DFT results

When NiAs(10-10) deposited on Cs2O(0001) is calculated with r²SCAN+rVV10, the minimum atom–atom distance between film and substrate is 3.58 angstrom and the potential step due to the interface dipole is 3.47 eV.